Computed values

1. low-density non-crystalline InGaZnO4 (mass density 5.53 g/cm³), In atom (bonded to 5 O; to 6 O without the defect; 2.52 Å from the defect) at an O vacancy (charge +2; the missing O was bonded to 1 In, 2 Ga and 1 Zn; nearest metals Ga at 2.1 Å, Ga at 2.2 Å, In at 2.5 Å, Zn at 2.8 Å and Ga at 3.7 Å): r2SCAN (remark: not checked against measurements; a learned potential made the glass; without the cell's charged background, about 0.2 eV higher per unit of positive charge; with the core hole its sign may differ) initial-state In 1s binding-energy shift (relative to its element's mean in the defect-free film) 0.22 eV, initial-state In 1s binding-energy shift (relative to the same atom without the defect) 0.14 eV